First-principles data

[Zr(O2)(H2O)6]2+ in water, distorted dodecahedral, singlet, ligand bound by 2 O; ligand, in any protonation state: peroxide
functional: ωB97M-V/SMD//B3LYP-D4 with no outer waters
lowest Wiberg bond order from Zr to the ligand's O: 0.78
highest Wiberg bond order from Zr to the ligand's O: 0.79
minimum zirconium–water Wiberg bond index: 0.31
largest Zr–O(water) Wiberg bond index: 0.38

gas-phase oxidative addition of H2O to Rh(CH2CHCH2)(CO)2 to form RhH(CH2CHCH2)(OH)(CO)2
functional: transition-state theory with Eckart tunneling on ωB97M-V//ωB97X-D3(BJ)
remark: this method missed its lab check on rates; may be far slower at low pressure
decadic logarithm of the reaction rate constant in cm³ per molecule per second at 100 °C in the high-pressure limit: -38.4
decadic logarithm of the reaction rate constant in cm³ per molecule per second at 200 °C in the high-pressure limit: -33.2
decadic logarithm of the reaction rate constant in cm³ per molecule per second at 300 °C in the high-pressure limit: -29.7
decadic logarithm of the reaction rate constant in cm³ per molecule per second at 400 °C in the high-pressure limit: -27.2

antiferrodistortive O3SrTi, Sr monovacancy, charge -1, spin 1/2, about C1 symmetry, nucleus: O with 2 Ti at 2.08 to 2.09 Å and 2 Sr at 2.72 to 2.78 Å, with the most spin
functional: HSE06 hybrid DFT
remark: this charge is never the stable one; some of the distortion may be the host's own
isotropic ¹⁷O hyperfine constant A_iso: -46.0 MHz
anisotropic ¹⁷O hyperfine coupling constant b (A∥ = a + 2b): -123 MHz
¹⁷O nuclear quadrupole coupling e²Qq/h: -14.5 MHz
η: 0.25
integrated spin magnetization in the atom's Voronoi volume: 0.840 electrons
spin-up minus spin-down s occupation in the atom's PAW sphere: 0.012 electrons

hydroxylated monoclinic HfO2 (-111) facet with 2.3 terminal OH and 2.3 μ-OH groups per nm², O atom (in CHO2; bonded to C, and to Hf of the surface; one of 2 alike) of reacted HCOOH (split into CHO2 (on Hf) and H (on O)), adsorbate coverage of 0.76 per nm²
functional: HSE06 ΔSCF on r2SCAN+rVV10 geometries
remark: not checked against measurements; other products may be lower
O 1s binding energy shift relative to O bonded to C in gas-phase HCOOH: -1.41 eV

H2 on PF3-precovered Rh(111) (3.0 PF3/nm²), lateral cell area: 1.01 nm²
functional: optB88-vdW//rev-vdW-DF2
remark: the same calculation in rev-vdW-DF2 missed its lab check on clean surfaces; it may split as it lands
adsorption energy E_ads (negative = bound): -0.40 eV
ΔΔE_ads vs. clean surface (positive = weaker binding): -0.01 eV

bare TiN(100), inhibitor layer of butylsilane (bound by SiH3(nBu) → SiC4H11* + ½ H2), 1.78 nm² cell
functional: RPBE//r2SCAN+rVV10
remark: r2SCAN+rVV10 missed its lab check on layers' densities and losses; its electronic state is in doubt
reaction energy per molecule for raising the grafting density from 2.2 to 3.4 nm⁻²: 0.72 eV
reaction energy per molecule for raising the grafting density from 3.4 to 3.9 nm⁻²: 0.92 eV
reaction energy per molecule for raising the grafting density from 3.9 to 4.5 nm⁻²: 1.15 eV
reaction energy per molecule for raising the grafting density from 4.5 to 5 nm⁻²: 1.59 eV

bare Ru(0001) surface, inhibitor layer of isopropanol (bound by iPrOH → C3H7O* + ½ H2), slab cell with a surface area of 1.57 nm²
functional: optB88-vdW//r2SCAN+rVV10
remark: r2SCAN+rVV10 missed its lab check on layers' densities and losses
reaction energy per molecule for raising the grafting density from 0 to 0.6 nm⁻²: -1.18 eV
reaction energy per molecule for raising the grafting density from 0.6 to 1.3 nm⁻²: -1.16 eV
reaction energy per molecule for raising the grafting density from 1.3 to 1.9 nm⁻²: -1.10 eV
reaction energy per molecule for raising the grafting density from 1.9 to 2.5 nm⁻²: -1.14 eV
reaction energy per molecule for raising the grafting density from 2.5 to 3.2 nm⁻²: -0.98 eV
reaction energy per molecule for raising the grafting density from 3.2 to 3.8 nm⁻²: -0.81 eV

silicon dangling bond with three oxygen back bonds near the interface between SiO2 and Si(001) (model 2), 2.6 Å into the amorphous SiO2 from interface 1, total charge 0, reaction: Si-H + H2O → Si-OH + H2
functional: HSE06 hybrid DFT
remark: one path at one site in one model; not checked against measurements
relative energy of the initial configuration (zero: neutral passivated defect alone + gaseous H2O): -0.12 eV
E(TS) w.r.t. isolated passivated site (q = 0) + gas-phase H2O: 1.77 eV

amorphous InGaZnO4 of low density (5.53 g/cm³), In atom (with a share of the trapped electrons; neighbours O at 2.16, 2.19 and 2.21 Å; nearest metal Zn at 2.99 Å; 2.16 Å from the defect) at an O vacancy holding one H (charge -1; as H on metal; the missing O was bonded to 1 In, 1 Ga and 2 Zn; nearest metals Ga at 1.9 Å, Zn at 2.0 Å, In at 2.2 Å, Zn at 2.7 Å and Ga at 3.5 Å)
functional: HSE06 ΔSCF on r2SCAN geometries
remark: not checked against measurements; a learned potential made the glass; it may ionize in a larger cell; metals trap two of the electrons, and in HSE06 such forms are almost never as stable as charge +1; without the cell's charged background, about 0.2 eV higher per unit of positive charge
In 3d BE shift vs. mean In BE of the defect-free film: -1.17 eV

t-HfO2 (101) slab in vacuum (P42/nmc, 6 cation layers), indexed on a 3.6 × 3.6 × 5.2 Å cell, bare, doped with 1 Al for Hf and 1 interstitial H per 45 Å² cell, dopants in the outermost cation layer
functional: r2SCAN+rVV10
remark: not checked against measurements; includes the doped film's leaving its phase
average effective coordination number (ECN) of aluminum atoms: 4.9
average length of the bonds formed by aluminum: 1.869 Å
avg. Al partial charge (Bader): 2.50 e
minimum Al–H distance: 4.38 Å
mean Δ(bond vector) far from dopants: 0.49 Å

AgMgSb in F-43m, No. 216, r2SCAN-relaxed structure
functional: PBEsol + Boltzmann transport with a constant mean free path
remark: not checked against measurements; without dispersion, so weakly bound layers or chains may lie too far apart
Δρ_⊥/ρ_0 (orbital, averaged over three axes, Bλ = 100 T·nm): 1.9 %
Δρ_⊥/ρ_0 (orbital, averaged over three axes, Bλ = 1000 T·nm): 68 %
longitudinal orbital MR ratio [ρ(B) − ρ(0)]/ρ(0) at Bℓ = 100 T nm, three-axis mean: 1.5 %
longitudinal orbital MR ratio [ρ(B) − ρ(0)]/ρ(0) at Bℓ = 1000 T nm, three-axis mean: 21 %

NiF2 bulk in P42/mnm, etch reaction NiF2(s) + 2 CH4(g) → Ni(CH3)2(g) + 2 HF(g)
functional: ωB97M-V//r2SCAN+rVV10
remark: only r2SCAN+rVV10 has a lab check's verdict; another spin state is close in energy
overall reaction energy per atom removed: 6.21 eV

CaPdSn in Pnma, No. 62, r²SCAN geometry, b < a < c setting
functional: r2SCAN meta-GGA
ballistic conductance per unit area across the (001) plane: 0.387 ×10¹⁵ S/m²
ballistic conductance per unit area across the (100) plane: 0.281 ×10¹⁵ S/m²
ballistic conductance per unit area across the (010) plane: 0.400 ×10¹⁵ S/m²
ballistic conductance per unit area across the (110) plane: 0.370 ×10¹⁵ S/m²
ballistic conductance per unit area across the (101) plane: 0.363 ×10¹⁵ S/m²
ballistic conductance per unit area across the (011) plane: 0.418 ×10¹⁵ S/m²

clean NiAl(110) surface, reaction RuCp2 → Ru(C5H5)* + C5H5* (RuCp2 = bis(cyclopentadienyl)ruthenium), 0.92 nm² supercell, gas pressure 10 Pa
functional: transition-state theory on optB88-vdW//r2SCAN+rVV10
remark: r2SCAN+rVV10 missed its lab check on sticking probabilities; a higher saddle may lie on the way; a lower path may exist; other bonds change too; the saddle covers only part of the step; with estimated vibrations
log k (base 10, k in s⁻¹) for the surface reaction from the adsorbed state at 250 °C: -3.0

ionizing collision of an electron with a free CH2Br molecule producing CHBr + H⁺ + 2e
functional: r2SCAN-D4//ωB97X-D3(BJ)
remark: not checked against measurements; a ground state's spin is unsure
thermodynamic threshold (T = 0 K): 18.03 eV

amorphous In-Zn oxide (In:Zn = 1:2), In atom (with a share of the trapped electrons; neighbours O at 2.14, 2.19, 2.31 and 2.33 Å; nearest metal Zn at 2.87 Å; 5.55 Å from the defect) at interstitial H (charge -1; as a hydroxyl; nearest metals Zn at 2.4 Å, Zn at 2.5 Å, In at 2.6 Å, In at 2.6 Å and In at 2.8 Å)
functional: r2SCAN ΔSCF
remark: not checked against measurements; a learned potential made the glass; it may ionize in a larger cell; metals trap two of the electrons, and in HSE06 such forms are almost never as stable as charge +1; includes a lasting rearrangement of the glass; without the cell's charged background, about 0.2 eV higher per unit of positive charge
In 3d BE shift vs. mean In BE of the defect-free film: -0.46 eV